DFT results

Within DFT-r2SCAN, InGaS3 in C2/m is found to have a lattice parameter a of 16.46 Å, a unit-cell edge length b of 3.774 Å, a c-axis length of 7.188 Å, a calculated density of 4.268 g/cm^3, a mean distance to the closest neighbouring atom of 2.339 Å and a β (conventional cell) of 101.9 °.

A film with its surfaces parallel to the (10-10) planes of AuCuSn2 (≈7-Å-thick layer) was studied in DFT-PBEsol (remark: doubtful), where its near-Fermi-level density of states (DOS, window half-width ≈ 0.2 eV) equals 0.531 states/eV per atom.

A sheet of ZrSSe in P3m1 (2 layers) was studied in HSE06@PBE (remark: doubtful: the k-mesh, or the interpolation on it, may be too coarse), where its electron affinity equals 4.8 eV.

Within rev-vdW-DF2, the (100) surface of ScTaB2 in Pmn21 (9.4 Å film) (remark: doubtful: it includes the strain energy of another functional's geometry) is found to have a γ_surf of 2.9 J m⁻².

Within DFT-PBEsol, a film with its surfaces parallel to the (001) planes of CoAl2 (approximately 8 Å thick, with Ga on the outermost Al sites) is found to have a calculated E_gap of 0.0 eV.

Within DFT (LDA), the point defect Pb_Al in Al4As3P in P-43m, cubic (1 of 16 replaced) (remark: doubtful: it includes the strain energy of another functional's geometry) is found to have an energy of substitution of 2.2 eV.

Ba2SrPbSn4O12 in I4/mmm, tetragonal was studied in PBE0@PBE, where its calculated E_gap equals 3.6 eV.

Within PW91, the neutral point defect V_Te (6-fold site) in Nb3Te4 in P6_3/m, hexagonal (niobium-rich, 28 atoms/cell) (remark: doubtful: it includes the strain energy of another functional's geometry) is found to have a formation enthalpy of 2.0 eV.

Within DFT-PBEsol, BaCuF4(010) in Cmc2_1, orthorhombic (21.4-Å-thick slab) (remark: doubtful) is found to have a maximum site-projected spin moment of 0.736 μ_B.

The point defect Bi_Sn (site 2 of 2) in Sn2GeSiO8 in Imm2, orthorhombic (16.7% Bi-doped) was studied in DFT-HSE06 (remark: doubtful: the run may have ended in a false, metastable or unconverged electronic or spin state), where its calculated maximum gap around the Fermi energy equals 1.587 eV, its net spin magnetisation per cell equals 0.000 μ_B and its maximum site-projected spin moment equals 0.000 μ_B.

In the lab, SnO2 (tetragonal, P42/mnm) shows a formation enthalpy of -577.63 kJ/mol, or -1.9956 eV/atom (298 K). alpha-PbO2-type SnO2 in Pbcn, orthorhombic was studied in DFT (LDA), where its formation energy equals -1.9 eV per atom.

CdZnO2 in R-3m, rhombohedral was studied in r2SCAN+SOC (remark: doubtful: the average over energy may be far from the value at the Fermi level itself, and can even change the other way), where its near-Fermi-level density of states (DOS, window half-width ≈ 0.4 eV) equals 0.007 states/eV per atom.